DFT results

MgCN2 (P63/mmc), interstitial Mg by r2SCAN with HSE06 band edges => no. of unpaired e⁻ (charge +2) 0.00, no. of unpaired e⁻ (charge +1) 1, no. of unpaired e⁻ (charge 0) 0.00
MoTe2 (P-6m2), N on Te's site, site 2h at 1/3 2/3 0.08 by r2SCAN+rVV10 with HSE06 band edges => no. of unpaired e⁻ (charge +1) 0.00, no. of unpaired e⁻ (charge 0) 1, no. of unpaired e⁻ (charge -1) 0.00